crystal & space group & system & method & result \\
\hline
orthorhombic Mo2Se3Te & Pmm2, #25 & biaxial ε_∥ = -0.75%, (010) plane & MACE-MPA-0+D3(BJ) (machine-learned potential) & energy relative to the unstrained cell 1.333 meV/atom; mean in-plane stress, positive in tension -1.345 GPa \\
NaCl-type NdTe & - & - & DFT-LDA & magnetic moment 1.9 μB/atom \\